a single Co adatom on Cu(110) under 3% of biaxial compression / transition-state theory on RPBE with r2SCAN+rVV10's prefactor (remark: not checked against measurements) / site-to-site jump frequency per path along the second-easiest direction at 25 °C 1.8e-08 s⁻¹ / site-to-site jump frequency per path along the second-easiest direction at 100 °C 0.00023 s⁻¹ / site-to-site jump frequency per path along the second-easiest direction at 250 °C 11 s⁻¹ / site-to-site jump frequency per path along the second-easiest direction at 400 °C 4300 s⁻¹